{"formula": "WMo2Se2Te4", "sg": "P3m1", "case": "P substituting for Te (site 2 of 4), 1 in 28", "xc": "HISS", "theoretical ε(lowest unoccupied) − ε(highest occupied) [eV]": 0.576, "net μ_spin per cell [μB]": 1, "largest single-site spin moment (m_max) [μB]": 0.636}
{"formula": "Cd1 S2 Te2 Zn3", "sg": "Cm", "xc": "AM05", "theoretical ε(lowest unoccupied) − ε(highest occupied) [eV]": 0.041}
{"formula": "HfTi4S10", "sg": "P-3m1", "case": "neutral Ti interstitial, 60-atom cell", "xc": "r²SCAN+D3(BJ)", "theoretical ε(lowest unoccupied) − ε(highest occupied) [eV]": 0.000}
{"formula": "ordered Ge3.5Si3.5C", "sg": "P1", "case": "point defect B_C (next to 4 Si), 1 in 4", "xc": "GFN1-xTB (tight binding)", "theoretical ε(lowest unoccupied) − ε(highest occupied) [eV]": 0.000}
{"formula": "Na1 Rb1 S2 Zn1", "sg": "C2/c", "case": "point defect Cu_Zn, 1 in 6", "xc": "DSH", "theoretical ε(lowest unoccupied) − ε(highest occupied) [eV]": 4.471, "net μ_spin per cell [μB]": 1, "largest single-site spin moment (m_max) [μB]": 0.866}
{"formula": "InAlPSb", "sg": "Pmm2", "xc": "PBEsol", "theoretical ε(lowest unoccupied) − ε(highest occupied) [eV]": 0.194}
{"formula": "ordered Rb1.5K0.5S", "sg": "P-4m2", "case": "point defect P_S, 1 in 8", "xc": "HSE06", "theoretical ε(lowest unoccupied) − ε(highest occupied) [eV]": 1.354, "net μ_spin per cell [μB]": 1, "largest single-site spin moment (m_max) [μB]": 0.743}
{"formula": "S6 Se2 Sn3 Ti1", "sg": "P3m1", "case": "point defect V_Sn^{×} (site 3 of 3), 36-atom cell", "xc": "HSE06+D3(BJ)", "theoretical ε(lowest unoccupied) − ε(highest occupied) [eV]": 0.000}